2H-tungsten diselenide (P6_3/mmc), pair made of phosphorus on the selenium site and nitrogen on the selenium site (P_Se–N_Se), 2H polytype, at the measured lattice, charge 0, atom: W with 1 N at 1.98 Å, 1 P at 2.43 Å and 4 Se at 2.55 to 2.58 Å, 2.0 Å from the defect by r2SCAN → Bader charge of W (ground state) 1.31 e, change in the Bader charge of W (from the perfect crystal) 0.21 e
adsorbate-free W(110), surface W atom (bonded to 10 W, and to Cl of the adsorbate; level with the adsorbate-free surface's top heavy atom; one of 2 alike) beside reacted HCl (split into Cl (on W) and H (on W)), adsorption density 0.88 nm⁻² by r²SCAN on r²SCAN+rVV10 geometries (remark: other products may be lower) → Bader charge of W (ground state) 0.16 e, Bader charge of W (with the core hole, counting its charge) -0.41 e, range of the initial-state W 4f7/2 shifts over the like atoms (highest less lowest) 0.09 eV
(2×2)-O/Ru(0001) (0.25 ML, hcp hollow), W atom (bonded to 6 F, and to O of the surface) of intact adsorbed WF6, adsorption density 0.99 nm⁻² by r²SCAN on r²SCAN+rVV10 geometries (remark: partly dissociated, with a bond stretched by over 18%; a bond of the surface opens) → Bader charge of W (ground state) 3.28 e, Bader charge of W (with the core hole, counting its charge) 3.01 e, adsorbate's gain of Bader electrons with the core hole (which overstates the charge transfer) 0.97
orthorhombic Mo2C (dimolybdenum carbide) (Pbcn), vacancy-assisted tungsten migration, replacing molybdenum, paired with a molybdenum vacancy, with a < c < b by r2SCAN → Bader charge of W (at the transition state) 0.97 e, magnetic moment of W (at the transition state) 0.0 μB, relaxation volume (at the transition state) -2.1 Å³, shortest W-C distance (at the transition state) 2.06 Å, shortest W-Mo distance (at the transition state) 2.54 Å
tungstenite (tungsten disulfide) (P6_3/mmc), hydrogen at an interstitial site (H_i), 2H polytype, at the measured lattice, charge +1, atom: W with 1 H at 1.85 Å and 6 S at 2.39 to 2.44 Å, 1.9 Å from the defect by r2SCAN → Bader charge of W (ground state) 1.44 e, change in the Bader charge of W (from the perfect crystal) 0.08 e
orthorhombic Hf0.5Zr0.5O2 film between (001)-oriented tungsten electrodes, with 6.0 extra oxygen atoms per square nanometer, W atom (bonded to 4 O at 1.95 to 2.09 Å and 3 W at 2.67 to 3.29 Å; bonded to the added O; in the electrode's outer plane that the polarization points away from) at interstitial O (in the electrode's outer plane that the polarization points away from) in a stack by r2SCAN (remark: one small model of the interface; the stack has a lower, rebuilt form) → Bader charge of W (ground state) 1.50 e
amorphous HfO2 between W(110) electrodes with 6.2 more O per nm², W atom (bonded to 1 O at 2.05 Å and 6 W at 2.51 to 3.00 Å; 0.4 Å into the electrode from the electrode's outer plane) in a stack by r2SCAN (remark: one small model of the interface; the stack has a lower, rebuilt form) → Bader charge of W (ground state) 0.17 e
clean NiAl(110) surface, W atom (bonded to 6 C) of intact adsorbed W(CO)6, adsorption density 1.08 nm⁻² by r²SCAN on r²SCAN+rVV10 geometries (remark: at best metastable, as a reacted form is lower) → Bader charge of W (ground state) 1.50 e, Bader charge of W (with the core hole, counting its charge) 1.19 e, adsorbate's gain of Bader electrons with the core hole (which overstates the charge transfer) 0.93
amorphous Al2O3 sandwiched between W(110) electrodes with 6.2 additional O atoms/nm², W atom (bonded to 2 O at 2.14 to 2.41 Å, 1 Al at 2.62 Å and 7 W at 2.63 to 3.18 Å; in the electrode's outer plane) in a stack by r2SCAN (remark: one small model of the interface; the stack has a lower, rebuilt form) → Bader charge of W (ground state) -0.03 e